Calculated properties

When a C atom (in CO; bonded to O, and to Ru of the surface) of reacted W(CO)6 (split into C5O5W (on Ru) and CO (on Ru)) on Ru(0001), with a quarter layer of O in hcp hollows (2×2) (coverage 0.99 per nm²) is calculated with r²SCAN ΔSCF on r²SCAN+rVV10 geometries (remark: its lab check passed, but had no case like this; other products may be lower), the binding energy Eb of the carbon 1s level with respect to the Fermi energy after calibration to one experimental line is 285.60 eV.
When a C atom (in C2H3O2; bonded to 2 O and C) of reacted acetic acid (split into C2H3O2 (on Hf) and H (on O)) on clean monoclinic HfO2(-111) surface (0.76 nm⁻² coverage) is calculated with PBEsol ΔSCF on r²SCAN+rVV10 geometries (remark: its lab check passed, but had no case like this; other products may be lower; less sure, as electrons probably drifted into a level that the hole pulls down), the C 1s BE (vs. E_vac of the adsorbate-free surface, one-point calibration to experiment) is 293.83 eV.